First-principles data

bixbyite indium(III) oxide in Ia-3, Be_In defect, charge 0, spin 1/2, on the In site with 6 O at a mean 2.19 Å, about C1 symmetry, nucleus: In with 6 O at 2.11 to 2.25 Å, 2.25 Å from the atom with the most spin / PBEsol on HSE06 geometries (remark: a lower, rearranged state exists) / NQCC of ¹¹⁵In 132 MHz / ∫(ρ↑ − ρ↓) dV over the atom's Voronoi cell -0.004 electrons